Calculated properties

Task: estimate the r²SCAN+U fit to orders, Monte Carlo result for Y2NiFeO6 [P21/c].
Answer: Curie temperature by the fit to orders 232 K

Task: estimate the r²SCAN+U fit to orders, Monte Carlo result for pyrochlore Lu2V2O7 [Fd-3m].
Answer: Curie temperature by the fit to orders 60 K
In the lab, it shows a Curie temperature of 72.5 K (pyrochlore).